Calculated properties

[r²SCAN+U] Ni3O2(BO3) (P2/m): mean Bader charge (Ni) = 1.39 e, mean Bader charge (B) = 2.41 e, mean Bader charge (O) = -1.32 e
[r2SCAN meta-GGA] Na2AgTiF8 (Cmmm): mean Bader charge (Na) = 0.91 e, mean Bader charge (Ag) = 1.29 e, mean Bader charge (Ti) = 2.55 e, mean Bader charge (F) = -0.71 e
[r2SCAN meta-GGA] barium zinc tin silicide (Ba2Zn2SnSi) (P-6m2): mean Bader charge (Ba) = 1.27 e, mean Bader charge (Zn) = -0.19 e, mean Bader charge (Sn) = -0.98 e, mean Bader charge (Si) = -1.19 e
[r2SCAN meta-GGA] calcium bismuth oxide (Ca2Bi2O5) (P-1): mean Bader charge (Ca) = 1.60 e, mean Bader charge (Bi) = 1.72 e, mean Bader charge (O) = -1.33 e
[r2SCAN meta-GGA] K3Tm(PO4)2 (P21/m): mean Bader charge (K) = 0.86 e, mean Bader charge (Tm) = 2.32 e, mean Bader charge (P) = 3.86 e, mean Bader charge (O) = -1.58 e
[r²SCAN+rVV10] SrLa2Te3 (P-3m1): mean Bader charge (Sr) = 1.45 e, mean Bader charge (La) = 1.51 e, mean Bader charge (Te) = -1.49 e
[r²SCAN+U] nickel aluminate (Imma): mean Bader charge (Ni) = 1.33 e, mean Bader charge (Al) = 2.58 e, mean Bader charge (O) = -1.62 e
[r²SCAN+rVV10] ordered KI0.75Cl0.25 (Cmmm): mean Bader charge (K) = 0.83 e, mean Bader charge (I) = -0.82 e, mean Bader charge (Cl) = -0.88 e
[r2SCAN meta-GGA] BaMg2Pt2 (I4/mmm): mean Bader charge (Ba) = 1.26 e, mean Bader charge (Mg) = 1.51 e, mean Bader charge (Pt) = -2.14 e
[r2SCAN meta-GGA] cadmium platinum fluoride (CdPtF6) (R-3): mean Bader charge (Cd) = 1.57 e, mean Bader charge (Pt) = 2.06 e, mean Bader charge (F) = -0.61 e
[r2SCAN meta-GGA] rhodium germanide (RhGe4) (P3121): mean Bader charge (Rh) = -0.66 e, mean Bader charge (Ge) = 0.16 e
[r2SCAN meta-GGA] Cr5NiIr6 (Immm): mean Bader charge (Cr) = 0.97 e, mean Bader charge (Ni) = 0.15 e, mean Bader charge (Ir) = -0.83 e
[r²SCAN+rVV10] SnSbAs (P3m1): mean Bader charge (Sn) = 0.42 e, mean Bader charge (Sb) = 0.06 e, mean Bader charge (As) = -0.48 e
[r²SCAN+rVV10] intermetallic K6AlBi3 (P21/m): mean Bader charge (K) = 0.73 e, mean Bader charge (Al) = 1.21 e, mean Bader charge (Bi) = -1.86 e
[r²SCAN+rVV10] C17H14CuN5S (P-1): mean Bader charge (Cu) = 0.74 e, mean Bader charge (C) = 0.28 e, mean Bader charge (N) = -1.34 e, mean Bader charge (H) = 0.08 e, mean Bader charge (S) = 0.08 e
[r2SCAN meta-GGA] intermetallic Ca3PdAg2 (Cmmm): mean Bader charge (Ca) = 1.34 e, mean Bader charge (Pd) = -1.57 e, mean Bader charge (Ag) = -1.22 e
[r2SCAN meta-GGA] intermetallic Y2Zn3Al (Imm2): mean Bader charge (Y) = 1.63 e, mean Bader charge (Zn) = -1.17 e, mean Bader charge (Al) = 0.25 e
[r²SCAN+rVV10] strontium tin sulfide (Sr2SnS4) (Pnma): mean Bader charge (Sr) = 1.57 e, mean Bader charge (Sn) = 1.61 e, mean Bader charge (S) = -1.19 e
[r2SCAN meta-GGA] lithium protactinium uranium selenide (Li3Pa3USe8) (R-3m): mean Bader charge (Li) = 0.91 e, mean Bader charge (Pa) = 1.92 e, mean Bader charge (U) = 1.81 e, mean Bader charge (Se) = -1.29 e
[r2SCAN meta-GGA] sodium americium tantalum oxide (NaAm3TaO6) (R-3c): mean Bader charge (Na) = 0.85 e, mean Bader charge (Am) = 1.58 e, mean Bader charge (Ta) = 2.75 e, mean Bader charge (O) = -1.39 e
[r2SCAN meta-GGA] intermetallic Sc5IrPd4 (P4/mmm): mean Bader charge (Sc) = 1.61 e, mean Bader charge (Ir) = -1.84 e, mean Bader charge (Pd) = -1.55 e
[r2SCAN meta-GGA] TiNb3Sn2B2 (P3m1): mean Bader charge (Ti) = 1.42 e, mean Bader charge (Nb) = 1.12 e, mean Bader charge (Sn) = -0.69 e, mean Bader charge (B) = -1.70 e
[r2SCAN meta-GGA] scandium germanide (Sc5Ge3) (I4/mcm): mean Bader charge (Sc) = 1.35 e, mean Bader charge (Ge) = -2.15 e
[r²SCAN+rVV10] CrV2Se4S2 (P3m1): mean Bader charge (Cr) = 1.35 e, mean Bader charge (V) = 1.35 e, mean Bader charge (Se) = -0.67 e, mean Bader charge (S) = -0.69 e